PBE run on AgSe (space group Pnma, orthorhombic) finished: mean atomic volume = 23.3 Å³/atom
GFN1-xTB (tight binding) run on Ge3Si2Sn3 (space group P3m1, trigonal), +0.5% biaxial strain in the (11-20) plane finished: mean atomic volume = 26.7 Å³/atom
SevenNet-0 (machine-learned potential) run on C2TaTi (space group P4/mmm, tetragonal) finished: shear modulus (VRH average) = 133.0 GPa, modulus of elasticity (Hill average) = 344.5 GPa, elastic modulus C11 = 459.0 GPa, elastic modulus C12 = 264.4 GPa, elastic modulus C13 = 125.0 GPa, elastic modulus C33 = 578.4 GPa
PBEsol run on Ge2Ni3PdSi2 (space group Pm, monoclinic), -3% uniaxial strain along [100] finished: density of states within about 0.2 eV of the Fermi energy = 0.315 states/eV per atom